Simulation summary

compound	space group	method	formation energy [eV/atom]
BaNbPt4	F-43m	PET-OMat-S (machine-learned potential)	-0.1